r2SCAN meta-GGA gives CsNaO in Cmcm, #63 a density of 3.74 g/cm³, an energy above competing phases of 192 meV/atom and a cohesive energy of 2.58 eV/atom.
r2SCAN meta-GGA predicts that CoNi<sub>3</sub> in Pnma, #62 has a density of 9.23 g/cm³, an energy above competing phases of 26 meV/atom, a cohesive energy of 4.66 eV/atom and a states at Fermi level of 1.01 per eV per atom.